Computed values

With r2SCAN, we obtain for a (010)-oriented surface of orthorhombic Cu5PtSc6 (Cmmm, orthorhombic) (slab thickness = 13.6 Å) a surface energy of 1.4 J/m2.
Calculations on substitutional oxygen on the nitrogen site (ON) (next to 4 Ga) in rhombohedral ordered In0.5Ga1.5NAs (R3m, rhombohedral) (25% O doping) with HSE12 yield a calculated gap between filled and empty levels of 0.000 eV.
With PET-MAD-S 1.6 (machine-learned potential), we obtain for BaZnAl2 (R-3m) a bulk modulus of 42 GPa.
With HSE06, we obtain for the (11-20) surface of Zr2B (R3m) (4.8 Å film) (remark: doubtful: the cells may differ in a second way, such as a distortion that only some of them made, so their differences needn't come from the stated change) a work function of 3.2 eV.
Calculations on a (110)-oriented surface of orthorhombic Pd3Cs2S4 (Fmmm, orthorhombic) (slab thickness = 8.1 Å) with HISS (remark: doubtful: the run may have ended in a false, metastable or unconverged electronic or spin state) yield a work function of 4.6 eV.
Calculations on a (001)-oriented surface of orthorhombic CoVSi (Pnma, orthorhombic) (slab thickness = 13.5 Å) with r2SCAN yield a density of states within about 0.2 eV of the Fermi level of 0.813 states/eV per atom.
With r2SCAN, we obtain for orthorhombic LaCaSi2 (Cmcm, orthorhombic) a formation energy of -0.7 eV/atom.
Calculations on monoclinic PtTiZrHfS8 (P2/m, monoclinic) with HSE06+D3 yield an onset of strong absorption (10 per μm) of 1.875 eV, a reflectance at 589 nm of 31.15 %, a refractive index at 589 nm of 3.333, an extinction coefficient at 589 nm of 0.767, a refractive index at 193 nm of 2.131 and an extinction coefficient at 193 nm of 1.346.